Calculated properties

We ran r²SCAN on HSE06 geometries on the Lu–C complex (Lu_Hf–C_O) in monoclinic hafnium oxide (charge 0, spin 1/2, on the O site with 3 Hf at a mean 2.08 Å, about C1 symmetry, nucleus: O with 3 Hf at 2.04 to 2.13 Å, 2.72 Å from the atom with the most spin) (remark: the sign means little, as η is near 1) and found that its quadrupole coupling eQVzz/h of ¹⁷O is -0.61 MHz.